Calculated properties

Ca migration by the vacancy mechanism in OsAl in Pm-3m (on Al's site, paired with a vacancy of Al) was studied in optB86b-vdW on r2SCAN geometries (remark: the same calculation in r2SCAN missed its lab check; an upper bound), where its activation energy of diffusion at a fixed vacancy concentration equals 3.40 eV.
Within DFT-PBEsol, the band of the rock of NH2 bonded to N and Ru (mixed with the twist of NH2 bonded to N and Ru; one mode per cell) at the reacting site after the step O-Ru(EtCp)* + N2H4 → O-Ru(NHNH2)* + EtCpH (earlier: Ru(EtCp)(dmpd) binds at O-H and loses dmpd as Hdmpd; dmpd = 2,4-dimethylpentadienyl) on SiO$_2$(101) (α-cristobalite, 4.9 single silanols/nm²) (simulation cell of 1.6 nm²) (remark: not checked against measurements; the product may have lower forms; less sure, as it couples to atoms that were held) is found to have an infrared intensity (per cell, field normal to the surface) of 0.7 km/mol.
Within HISS, Si_3≡Si• with added NH$_2$ near the interface of Al$_2$O$_3$ on Si(001) (at a depth of 0.9 Å in Si, measured from interface 1 between its upper (001) face and Al$_2$O$_3$) (remark: one site in one model; shallow levels aren't counted; a lower structure may be missing; the passivant also bonds to other atoms; its depth differs with its charge) is found to have a stable charge across the gap of Si of 0.00 e.
Within PBEsol ΔSCF on r2SCAN+rVV10 geometries, a surface Ge atom (bonded to H and 3 Ge; 0.4 Å below the adsorbate-free surface's top heavy atom) beside reacted HI (split into I (on Ge) and H (on Ge)) on bare Ge(100) slab with p(2×2) dimer buckling (at a coverage of 0.78/nm²) (remark: its lab check passed, but had no case like this; a 3p hole stands in for the 3d one; other products may be lower) is found to have a core-level Ge 3d5/2 binding energy (from the vacuum level of the adsorbate-free surface, calibrated to one measured line) of 33.99 eV and a core-level Ge 3d5/2 binding-energy shift (relative to the substrate's own line) of 0.17 eV.
Within ωB97X-D3(BJ), the transition state of the gas-phase oxygen transfer Rh(hfac)(CO) + N2O → RhO(hfac)(CO) + N2 (singlet path; hfac: hexafluoroacetylacetonate) is found to have a N-O distance (breaking bond) of 1.59 Å, a N-O Mayer bond order (breaking bond) of 0.56, a Rh-O distance (forming bond) of 1.88 Å and a Rh-O Mayer bond order (forming bond) of 0.93.
Within RPBE on rescaled r2SCAN geometries, an unsupported (111) film with a thickness of 1.53 nm, made of Al$_2$Sc in Fd$\bar{3}$m (slab of 13 atomic layers cleaved to leave Al 1.64 Å above the underlying Sc plane on each face) (remark: this method missed its lab check on elements' work functions) is found to have a work function of 4.21 eV.
Within r2SCAN+rVV10, an isolated slab with 8 metal-atom layers built from bulk ferroelectric Pca21 Hf$_{0.5}$Zr$_{0.5}$O$_2$ in the (101) orientation (polar c axis, layer-by-layer Hf/Zr ordering, 1 adsorbed HCl per face per 37 Å² surface unit cell) (remark: not checked against measurements; it may have no barrier to the lower form; only metastable) is found to have a mean bond length of Cl bound to 1 cation (at the polarization's positive face) of 2.42 Å, a mean Bader charge of Cl bound to 1 cation (at the polarization's positive face) of -0.69 e, a mean bond length of O bound to 3 cations (at the polarization's positive face) of 2.12 Å, a mean Bader charge of O bound to 3 cations (at the polarization's positive face) of -1.30 e, a mean bond length of OH bound to 2 cations (at the polarization's positive face) of 2.18 Å and a mean Bader charge of OH bound to 2 cations (at the polarization's positive face) of -0.70 e.
Within DFT-r2SCAN, an additional Fe atom in carbon-doped oxide (SiCOH) with one methyl per Si atom (q = +1, midgap Fermi level, mean over the most stable site in each supercell) (remark: not checked against measurements; the glass is a bond-switching model) is found to have a solution energy (against bulk Fe) of 3.17 eV and a solution energy (against a free Fe atom) of -1.46 eV.
The ligand transfer F* + HCOOH → HCOO* + HF, which hands HCOO to a top Al atom (originally bonded to 2 O and 2 F) on fluorinated alpha-Al$_2$O$_3$(0001), 10.2 F/nm² (cell area 1.37 nm²) was studied in rev-vdW-DF2//r2SCAN+rVV10 (remark: r2SCAN+rVV10 missed its lab check on barriers; a lower path may exist; the starting site has a lower form), where its activation barrier (from the adsorbed state) equals 1.21 eV, its transition-state energy (relative to the separated reactants) equals -0.28 eV, its reverse barrier (from the adsorbed products) equals 0.77 eV and its overall barrier (largest rise from any state to a later one, desorption included) equals 1.28 eV.
Within DFT (LDA), tetragonal (P42/nmc) ZrO$_2$:Al,H with Al at a cation-site fraction of 6.25% and H at an anion-site fraction of 3.12% (σ = 0, single SQS configuration, Zr$_{30}$Al$_2$O$_{62}$H$_2$) (remark: the same calculation in r2SCAN+rVV10 missed its lab check) is found to have a mean static permittivity (at fixed strain) of 36.0, a lowest principal static permittivity (at fixed strain) of 20.6, a middle principal static permittivity (at fixed strain) of 38.8 and a highest principal static permittivity (at fixed strain) of 48.6.
Within RPBE//rev-vdW-DF2, the formation of HCOO* and H* from HCOOH* on the Rh(211) slab with Cp preadsorbed at a surface density of 1.7 nm⁻² (A = 1.78 nm²) (remark: the search may have missed a lower arrangement of the layer) is found to have an activation barrier from the adsorbed reactant of 0.34 eV and a reverse activation barrier from the separately adsorbed products of 1.34 eV.
Within RPBE//r2SCAN+rVV10, the reaction F* + H* → HF(g) (recombinative desorption) at an adatom and the nearest rest atom (Ge-F and Sn-H) on otherwise adsorbate-free Ge(111)-2×2 with adatoms (surface supercell of 1.66 nm²) (remark: not checked against measurements) is found to have a reaction energy (to the separated products) of 0.32 eV, a reaction energy (to the adsorbed products, before desorption) of 0.24 eV and a desorption energy of the gaseous product of 0.07 eV.
A defect pair of a substitutional N impurity at the O site and a substitutional Y impurity at the Ti site ($\mathrm{N_{O}}$–$\mathrm{Y_{Ti}}$) in anatase (TiO$_2$) (charge -1, spin 1/2, about C2v symmetry, nucleus: O with 3 Ti at 1.84 to 2.01 Å, 3.91 Å from the atom with the most spin, mean of 2 alike) was studied in DFT-HSE06 (remark: this charge is never the stable one), where its isotropic ¹⁷O hyperfine coupling a equals 2.24 MHz, its axial ¹⁷O hyperfine coupling b (A∥ = a + 2b) equals 0.17 MHz, its quadrupole coupling eQVzz/h of ¹⁷O equals -0.69 MHz, its field-gradient asymmetry η equals 0.59 and its net spin on the atom (in its Voronoi cell) equals -0.001 electrons.
Within ωB97M-V//ωB97X-D3(BJ), the gas-phase ligand exchange Rh(hfac)(CO)2 + BH3 → RhH(CO)2 + BH2OC(CF3)(CHC(CF3)(O)) (hfac: hexafluoroacetylacetonate) (remark: not checked against measurements; one step's saddle wasn't found in DFT) is found to have a transition-state enthalpy at 298 K (relative to the separated reactants, singlet path, step 2 of 2) of -31.1 kJ/mol.
A substitutional Ag impurity at the Al site ($\mathrm{Ag_{Al}}$) in IrAl in Pm$\bar{3}$m was studied in PBEsol on r2SCAN geometries (remark: not checked against measurements; may not be converged with the cell's size), where its solution energy (against bulk Ag and bulk Al) equals 2.40 eV.
In_P near the Al$_2$O$_3$/In-terminated InP(001) interface (1.1 Å into the InP from interface 2, the lower cation-terminated (001) face of InP against Al2O3, at a site bonded to 4 In, Fermi level at the VBM of InP, against tetragonal In and black P) was studied in HISS (remark: one site in one model; includes a wider rearrangement of the stack; a hybrid's energy for a metal is a doubtful reference; not checked against measurements), where its formation energy (charge +4) equals -0.87 eV, its formation energy (charge +3) equals -0.68 eV, its formation energy (charge +2) equals -0.49 eV, its formation energy (charge +1) equals 0.78 eV, its formation energy (charge 0) equals 1.71 eV and its formation energy (charge -2) equals 4.93 eV.
The reaction H* + H* → H2(g) (recombinative desorption) at two top atoms that face each other across a trough (Ga-H and P-H) on otherwise clean GaP(110) (1.25 nm² cell) was studied in r2SCAN+rVV10 (remark: its k-points omit Γ, so the gap may be too wide), where its calculated gap of the thin slab with its surface states (before the step) equals 1.78 eV, its calculated gap of the thin slab with its surface states (at the transition state) equals 1.79 eV and its calculated gap of the thin slab with its surface states (after the step, with any gaseous product gone) equals 1.87 eV.
Within HISS, an As vacancy with added O near the interface of Al2O3 on As-terminated GaAs(001) (0.7 Å into the GaAs from interface 1, the upper As-terminated (001) face of GaAs against Al2O3) (remark: one site in one model; includes a wider rearrangement of the stack; the defect moves or rebonds away from this site; not checked against measurements) is found to have a passivation reaction energy (negative if exothermic) exchanging atoms with O2 molecules (Fermi level at mid-gap of GaAs) of -5.17 eV and a passivation reaction energy (negative if exothermic) from H2O, releasing H2 (Fermi level at mid-gap of GaAs) of -2.41 eV.
Within DD-PBE0, H_i defect in amorphous In-W oxide, cation ratio In:W = 5:1 (averaged over sites) (remark: a learned potential made the glass; not checked against measurements; leaves out levels buried in the valence band, so may be too shallow) is found to have a filled Kohn-Sham defect level relative to the conduction band minimum (charge -1, as a hydroxyl beside two trapped electrons) of -2.12 eV.
Within harmonic transition-state theory on optB88-vdW//rev-vdW-DF2, the reaction SiH3N(CH3)2* → SiH2N(CH3)2* + H* on Si-terminated PtSi(011) (axes b < a < c) precovered with 3.8 CH3 per nm² (A = 1.58 nm²) (remark: the same calculation in rev-vdW-DF2 missed its lab check on clean surfaces' barriers; any barrier to entering the layer is left out; may be too fast, as any rise to the separated fragments isn't counted) is found to have a log10 of the reaction probability per collision from the gas (300 °C, if the layer doesn't block it) of -1.1.
Within r2SCAN ΔSCF, a Ga atom (neighbours O at 1.83, 1.90 and 1.92 Å; H at 1.59 Å; nearest metal In at 3.18 Å; 1.59 Å from the defect) at an O vacancy holding two H (charge +2; as one H on metal and a hydroxyl; the missing O was bonded to 1 In and 2 Ga; nearest metals Ga at 2.0 Å, Ga at 2.1 Å, In at 2.4 Å, In at 3.0 Å and Ga at 3.7 Å) in amorphous In-Ga mixed oxide with a molar In-to-Ga ratio of 2:1 (remark: not checked against measurements; a learned potential made the glass; without the cell's charged background, about 0.2 eV higher per unit of positive charge) is found to have a core-level Ga 2p binding-energy shift (relative to its element's mean in the defect-free film) of 0.23 eV.
the AlCl₃* → AlCl₂* + Cl* step on Al-terminated RuAl(100) at a CO precoverage of 11.2 nm⁻² (supercell area of 1.07 nm²) was studied in harmonic transition-state theory on optB88-vdW//rev-vdW-DF2 (remark: the same calculation in rev-vdW-DF2 missed its lab check on clean surfaces' barriers; it may split as it lands; the saddle has no imaginary mode on a rigid slab; the layer rearranges into a higher form than its reference, and a lower one may exist; may be too fast, as any rise to the separated fragments isn't counted), where its log10 of the forward rate constant in s⁻¹ (200 °C) equals -10.2, its log10 of the forward rate constant in s⁻¹ (300 °C) equals -6.6 and its log10 of the forward rate constant in s⁻¹ (400 °C) equals -4.2.
Within PBEsol on r2SCAN geometries, In migration by the vacancy mechanism in Ti5Si3 in P63/mcm (on Ti's site, paired with a vacancy of Ti) (remark: the same calculation in r2SCAN missed its lab check; an upper bound) is found to have an activation energy of diffusion at a fixed vacancy concentration of 2.41 eV.
Within CCSD(T)//ωB97X-D3(BJ), the gas-phase dissociative ionization e⁻ + Zr(NH2)3(NMe2) → Zr(NH2)3 + NMe2⁺ (rearranged) + 2 e⁻ (remark: not checked against measurements) is found to have a thermochemical threshold energy at 0 K of 9.56 eV.
Within HSE06 ΔSCF on r2SCAN+rVV10 geometries, a Cl atom (in Cl3Hf; bonded to Hf; Cl-Hf 2.33 Å; one of 2 alike) of the adsorbed product of the step HfCl4 → HfCl3* + Cl* on bare InAs(110) (coverage 0.64 per nm²) (remark: not checked against measurements; the product may have lower forms) is found to have a core-level Cl 2p3/2 binding-energy shift (relative to Cl bonded to Hf in gaseous HfCl4) of -1.50 eV.
A substitutional Mn impurity at the Ti site ($\mathrm{Mn_{Ti}}$) in macedonite (PbTiO$_3$) was studied in DFT-r2SCAN, where its local moment on the Mn atom (charge -1, in its PAW sphere) equals 3.61 μB and its local moment on the Mn atom (charge -2, in its PAW sphere) equals 4.39 μB.
A surface Ga atom (bonded to 3 As, and to O of the adsorbate; 0.5 Å below the adsorbate-free surface's top heavy atom) beside intact adsorbed H2O on bare (110) face of GaAs (at a coverage of 0.74/nm²) was studied in r2SCAN on r2SCAN+rVV10 geometries, where its Bader charge of Ga (ground state) equals 0.84 e and its Bader charge of Ga (with the core hole, counting its charge) equals 0.80 e.
Within PBEsol ΔSCF on r2SCAN+rVV10 geometries, a C atom (in C2H3O2; bonded to 2 O and C) of reacted acetic acid (split into C2H3O2 (on Al) and H (on O)) on AlN(0001), with OH on three in four of the top Al atoms and H2O on the rest (coverage 1.00 per nm²) (remark: not checked against measurements; the slab has an unscreened polarization field; the surface is metastable, as it has a lower form; other products may be lower; less sure, as electrons probably drifted into a level that the hole pulls down) is found to have a core-level C 1s binding-energy shift (relative to C bonded to 2 O and C in gaseous AcOH) of -1.38 eV.
Within DFT-r2SCAN, an O dangling bond (backed by one Ge) with added H near the interface of GeO2 on Ge(110) (distance from interface 1 into the amorphous GeO$_2$: 1.6 Å) (remark: one site in one model; shallow levels aren't counted; a lower structure may be missing) is found to have a stable charge across the gap of Ge of 0.00 e.
Within RPBE, a Ga dangling bond (backed by two As and one O) near the interface of Al2O3 on cation-terminated In0.5Ga0.5As(001) (0.5 Å into the In0.5Ga0.5As from interface 1, the upper cation-terminated (001) face of In0.5Ga0.5As against Al2O3, total charge 0, reaction: among the atoms of Ga• + HCl, a step that breaks As-In, In-O, O-Al and Cl-H and forms In-O, In-Cl, Ga-H and Al-O) (remark: one path at one site in one model; a more direct path may be much lower; an end point may not be fully relaxed; not checked against measurements) is found to have an energy of the transition state relative to the neutral dangling bond alone and HCl in the gas of 0.80 eV.
Within DFT-PBEsol, Ruddlesden-Popper Sr5Sn4O13 (stress-free) (remark: not checked against measurements) is found to have an energy relative to 4 perovskite SrSnO3 + 1 rock-salt SrO of -142.9 meV per formula unit.
Within DFT-HSE06, a defect pair of a substitutional Cu impurity at the Zn site and a substitutional Na impurity at the Zn site ($\mathrm{Cu_{Zn}}$–$\mathrm{Na_{Zn}}$) in wurtzite ZnO in P6$_3$mc (charge 0, spin 1, about Cs symmetry, nucleus: Zn with 4 O at 1.95 to 2.04 Å, 3.23 Å from the atom with the most spin, mean of 2 alike) (remark: the isotropic part lacks core polarization) is found to have an isotropic ⁶⁷Zn hyperfine coupling a of -3.47 MHz and an axial ⁶⁷Zn hyperfine coupling b (A∥ = a + 2b) of -0.50 MHz.